Simulation summary

[PBEsol] Cu1 Mg3 Y2 (space group R-3m), neutral Y vacancy, supercell size: 24 atoms, reference: pure elements: E_f = 1.70 eV
[HSE06] Ba1 Ga4 Pt2 Rh1 (space group R-3m), neutral Rh vacancy, supercell size: 32 atoms, reference: pure elements (remark: doubtful: it includes the strain energy of another functional's geometry): E_f = 1.01 eV
[PBEsol] Ga2 Ni5 Si1 (space group I4/mmm), neutral Si-on-Ni antisite defect (next to 8 Ni and 4 Si), supercell size: 32 atoms, reference: pure elements: E_f = -0.34 eV
[r²SCAN] Ni3Sb (space group Pm-3n), neutral N interstitial, 32-atom cell, Ni-rich: E_f = 1.54 eV
[PBEsol] Co1 Fe1 Rh4 (space group Pmmm), neutral Rh vacancy (next to 4 Co and 8 Rh), supercell size: 48 atoms, reference: pure elements (remark: doubtful): E_f = 2.00 eV
[PBEsol] C2 Ga1 In1 Nb4 (space group P-6m2), neutral C vacancy, supercell size: 32 atoms, reference: pure elements: E_f = 2.74 eV
[r²SCAN+D3(BJ)-ATM+SOC] SnGe3Se8 (space group C2), neutral Ge vacancy (site 2 of 2), 36-atom cell, from the pure elements (remark: doubtful: it includes the strain energy of another functional's geometry): E_f = 2.66 eV
[MS-PBEl] Al1 C3 Hf2 Ta1 (space group R3m), neutral Al vacancy, supercell size: 28 atoms, reference: pure elements (remark: doubtful: it includes the strain energy of another functional's geometry): E_f = 3.99 eV
[HSE06] Cd1 Mg1 Se4 Zn2 (space group P3m1), neutral Zn interstitial, supercell size: 32 atoms, reference: pure elements: E_f = 2.22 eV
[MACE-MPA-0 (machine-learned potential)] Nb8 Pd1 (space group I4/mmm), neutral N at an interstitial site, 27-atom supercell, Pd-rich conditions: E_f = -2.23 eV
[optB88-vdW] Cd2 S1 Se1 (space group I41/amd), neutral Cd interstitial, supercell size: 32 atoms, reference: pure elements (remark: doubtful: it includes the strain energy of another functional's geometry): E_f = 1.79 eV
[HSE06] Cd2 Hg1 Te5 Zn2 (space group Cm), neutral Zn vacancy (site 1 of 2), supercell size: 30 atoms, reference: pure elements (remark: doubtful: it includes the strain energy of another functional's geometry): E_f = 3.10 eV